Formula  Symmetry  System  Functional  Volume per atom [Å³ per atom]
Ti3HfCN  #38  -1% axial strain in the [100] direction  PBEsol  13.1